Simulation summary

* orthorhombic BaMg2S3 (Immm), (010) slab, 12.9 Å slab: GAM electron affinity 2.66 eV